First-principles data

Calculations on CdTlSbCl$_6$ (space group P312) with MACE-MPA-0 (machine-learned potential) yield an average volume per atom of 34 Å3/atom. With DFT (PBEsol), we obtain for PbTiZn$_2$O$_6$ (space group R3) (remark: without LO-TO splitting) a highest phonon wavenumber at q = 0 (without LO–TO splitting) of 662 cm^-1. Calculations on MgHg$_2$PbS$_4$ (space group I-4) with PET-MAD-S 1.6 (machine-learned potential) yield an average volume per atom of 27 Å3/atom. With r2SCAN meta-GGA, we obtain for CdBa$_3$O$_4$ (space group Cmmm) a calculated direct gap E$_g$,dir of 2.137 eV. With PBEsol+DMFT, we obtain for GaAlMn$_2$LaC (space group P4mm) a largest persistent d-electron local moment in the paramagnet of 1.672 μ_B, a maximum instantaneous local moment of a d shell of 2.525 μ_B and a mass enhancement m*/m of 3.670. With r2SCAN meta-GGA, we obtain for PtS (space group P4$_2$/m) (ε_[110] = -3%, uniaxial) (remark: without LO-TO splitting) a highest phonon wavenumber at q = 0 (without LO–TO splitting) of 444 cm^-1. Calculations on wolframite-type InVO4 (space group P2/c) (-1.5% biaxial strain in the (001) plane) with DD-RSH-CAM yield a calculated band gap of 3.9 eV. Calculations on TiHfGe$_2$O$_8$ (space group Cmm2) with r2SCAN+rVV10 (remark: doubtful: it includes the strain energy of another functional's geometry) yield an E$_f$ of -2.7 eV atom⁻¹. With DFT-LDA, we obtain for Ga$_2$Al$_2$P$_3$As (space group Fmm2) a maximum phonon frequency at Γ (simulation cell) of 438.8 cm^-1. With HSE06 hybrid DFT, we obtain for Ir$_2$RuSi$_2$ (space group P-3m1) an average volume per atom of 14 Å3/atom. Calculations on Ga$_5$MoSc$_2$ (space group I4mm) with DFT (PBEsol) yield an average DOS within approximately ±0.2 eV of the Fermi level of 0.427 states/eV per atom, a G$_{VRH}$ of 43.96 GPa, a Young's modulus (Voigt–Reuss–Hill average) of 116.7 GPa, a single-crystal elastic constant C11 of 143.5 GPa, a single-crystal elastic constant C12 of 108.7 GPa and a single-crystal elastic constant C13 of 79.98 GPa. Calculations on Sr$_2$SiAl$_7$ (space group P-4m2) with r2SCAN meta-GGA yield an E$_f$ of -0.2 eV atom⁻¹. Calculations on cubic Laves phase Cr$_2$Zr with HSEsol yield a softest optical mode frequency at q = 0 (negative if unstable) of 196.1 cm^-1. Calculations on Ga$_4$InP$_3$As$_2$ (space group R3m) (ε_[11-20] = +0.5%, uniaxial) with HSE06 hybrid DFT yield an average lateral strain of -0.114 %. With DFT (PBEsol), we obtain for TlY$_2$CsTe$_4$ (space group P-6m2) an electron effective mass m* of 0.49 mₑ. Calculations on K2CdGeO4 (space group I-4) with DD-r2SCANH yield a calculated band gap of 5.8 eV.